| Crystal | Space group | Case | Functional | Greatest distance moved by any host atom [Å] |
|---|---|---|---|---|
| Ti2CN | R-3m, #166 | neutral O in an interstitial position, supercell size: 28 atoms | LDA | 0.224 |
| yttrium scandium gallium nitride (YScGaN3) | P3m1, #156 | neutral N self-interstitial, biaxially strained by -3% in the (0001) plane, cell of 24 atoms | PBE | 0.595 |
| In5GaSe5S | P3m1, #156 | neutral Se self-interstitial, supercell size: 36 atoms | PBE+D3(BJ) | 1.018 |
| magnesium zinc oxide (MgZnO2) | Amm2, #38 | neutral H in an interstitial position, biaxially strained by -0.5% in the (10-10) plane, cell of 32 atoms | PBEsol | 0.393 |